First-principles data

DFT-r2SCAN run on zinc diphosphate (Zn2P2O7) (space group P21/c, monoclinic) finished: calculated density = 4.21 g cm⁻³, signed distance to the hull of all other phases (positive above) = 6 meV per atom, cohesive energy per atom = 4.87 eV atom⁻¹; vs lab value: Zn2P2O7 (α, C2/c): density = 4.1 g/cm³ (directly measured density)